Calculated properties

| Crystal | Space group | System | Theory | Remark | Result |
|---|---|---|---|---|---|
| InAlP2 | P-4m2 | Ge on P's site | r2SCAN with HSE06 band edges | this method missed its lab check | most positive stable charge state 1 e; lowest value of q among the stable charge states -1 e |
| ordered Mg<sub>0.5</sub>Zn<sub>0.5</sub>Se | P-4m2 | Pt<sub>Mg</sub>, chemically ordered alloy | DD-RSH-CAM | a charge may not be stable | most positive stable charge state 2 e |